* Ti2Al3, (100) film, about 8 Å thick ({110} on the underlying cubic axes), with Ge for the outermost Al: PBEsol mean distance to the nearest neighbour 2.680 Å, height between the outermost atoms 6.694 Å, distance from a replaced site to the nearest atom of the rest of the film 2.629 Å
* Ti2NiZn5 (I4/mmm, #139), neutral titanium-on-zinc antisite (Ti_Zn) (next to 4 Ni and 8 Zn), 32-atom supercell, referenced to the pure elements: r²SCAN+rVV10 formation energy 0.0 eV
* Ba4Ga (I4/m, #87), (101) face, 11.6 Å thick film: r²SCAN work function 2.3 eV
* FePd2Au (P4/mmm): EAM (force field) bulk modulus 173 GPa
* SC16 gallium arsenide: N12 calculated gap between filled and empty levels 0.000 eV
* Mg2SiO4 (Fddd), (010) surface, 9.3 Å film: HSE06 surface energy 0.8 J/m2
* CrRh3Pt2 (Cm, #8): PBEsol+DMFT largest lasting moment of a d shell in the paramagnet 0.898 μB, largest instantaneous moment of a d shell 2.311 μB, mass enhancement of the quasiparticles 1.334
* Cd3Zn5S4Se4 (P3m1), neutral Se-on-S antisite (site 1 of 4), 48-atom cell, from the pure elements: PBEsol formation energy 0.1 eV
* Mg3IrAu2 (P4/mmm, #123), (110) face, 4.4 Å thick film: PBEsol surface energy 1.2 J/m2
* Zr3C (R-3m, #166): GAM density of states within about 0.2 eV of the Fermi level 0.974 states/eV per atom, mean Fermi velocity 2.607 10⁵ m/s
* SrHfPd2 (P4/mmm), (110) surface, 9.6 Å film: PBEsol surface energy 1.0 J/m2
* Y5Zn2Bi (I4/mcm, #140), palladium on the zinc site (Pd_Zn), 1 in every 8 substituted: r²SCAN density of states within about 0.4 eV of the Fermi level 0.774 states/eV per atom
* V2W3CN4 (P3m1), neutral V-on-W antisite (site 3 of 3), 40-atom cell: HISS (remark: doubtful: the average over energy may be far from the value at the Fermi level itself, and can even change the other way) density of states within about 0.4 eV of the Fermi level 0.307 states/eV per atom
* In3Ga4PAs6 (Cm), Zn substituting for Ga (site 3 of 4), 1 in 12: MS1 calculated gap between filled and empty levels 0.000 eV
* MgNi2Si2 (I4/mmm), In substituting for Si, 1 in 10: PET-MAD-S 1.6 (machine-learned potential) substitution energy 1.4 eV
* YAgCu (I4mm, #107), scandium on the yttrium site (Sc_Y), 1 in every 9 substituted: PET-OMat-S (machine-learned potential) substitution energy 0.0 eV
* gamma-VH2 (Fm-3m), Mo substituting for V, 1 in 16: PET-OMat-S (machine-learned potential) substitution energy 0.9 eV
* V2CuNi5 (Cmmm, #65): LDA (remark: doubtful: it includes the strain energy of another functional's geometry) energy of mixing from VNi3 and VCu3 in the I4/mmm structure -0.680 meV/atom
* α-nickel molybdate, nitrogen on the oxygen site (N_O) (site 3 of 5), dopant: N, 6.25%: optB88-vdW net spin moment of the cell 7 μB, largest spin moment on one atom 1.510 μB
* β-gallium telluride, silver on the tellurium site (Ag_Te), 1 in every 16 substituted: PET-OMat-S+D3(BJ) (machine-learned potential) substitution energy 2.2 eV
* La2AgAl7 (P4mm, #99): r²SCAN density of states within about 0.4 eV of the Fermi level 0.347 states/eV per atom
* BaCaZnBi2 (Cmc21), (100) surface, 7.1 Å film: PBEsol surface energy 0.7 J/m2
* ordered GaP0.75As0.25 (Pm, #6), silicon on the gallium site (Si_Ga) (site 1 of 4), 1 in every 16 substituted: r²SCAN (remark: doubtful) substitution energy 1.1 eV
* TiPd (P4/mmm, #123), (110) face, 21.7 Å thick film: r²SCAN+rVV10 density of states within about 0.2 eV of the Fermi level 1.245 states/eV per atom